Computed values

C15H17CuN5O (P21) / r2SCAN+rVV10 / mean Bader charge (Cu): 1.12 e / mean Bader charge (C): 0.16 e / mean Bader charge (O): -1.19 e / mean Bader charge (N): -0.61 e / mean Bader charge (H): 0.05 e
FePd3Au2 (Cmmm) / r2SCAN meta-GGA / mean Bader charge (Fe): 0.86 e / mean Bader charge (Pd): -0.16 e / mean Bader charge (Au): -0.19 e
BiBaF7 (P21/c) / r2SCAN meta-GGA / mean Bader charge (Ba): 1.78 e / mean Bader charge (Bi): 3.01 e / mean Bader charge (F): -0.68 e
FeH2P3O10 (P21/c) / r2SCAN+U / mean Bader charge (Fe): 2.08 e / mean Bader charge (H): 0.67 e / mean Bader charge (P): 3.89 e / mean Bader charge (O): -1.51 e
Ga4IrRh (I41/amd) / r2SCAN meta-GGA / mean Bader charge (Rh): -1.06 e / mean Bader charge (Ir): -1.37 e / mean Bader charge (Ga): 0.61 e
Cr2MnTl2Te6 (C2/m) / r2SCAN+rVV10 / mean Bader charge (Tl): 0.47 e / mean Bader charge (Mn): 0.92 e / mean Bader charge (Cr): 1.01 e / mean Bader charge (Te): -0.65 e
AlCuP2S6 (R3) / r2SCAN+rVV10 / mean Bader charge (Cu): 0.55 e / mean Bader charge (Al): 2.32 e / mean Bader charge (P): 1.19 e / mean Bader charge (S): -0.87 e
Y2Pd4GeSi3 (P-4m2) / r2SCAN meta-GGA / mean Bader charge (Y): 1.78 e / mean Bader charge (Pd): -1.07 e / mean Bader charge (Ge): 0.04 e / mean Bader charge (Si): 0.22 e
AgCu4Pd (F-43m) / r2SCAN meta-GGA / mean Bader charge (Pd): -0.24 e / mean Bader charge (Cu): 0.05 e / mean Bader charge (Ag): 0.06 e
Cu3Mg5 (P4/mmm) / r2SCAN meta-GGA / mean Bader charge (Mg): 1.34 e / mean Bader charge (Cu): -2.24 e
BaCaSe2 (R3m) / r2SCAN+rVV10 / mean Bader charge (Ba): 1.39 e / mean Bader charge (Ca): 1.51 e / mean Bader charge (Se): -1.45 e
SnAl2Y5 (I4/mcm) / r2SCAN meta-GGA / mean Bader charge (Y): 1.34 e / mean Bader charge (Al): -2.06 e / mean Bader charge (Sn): -2.44 e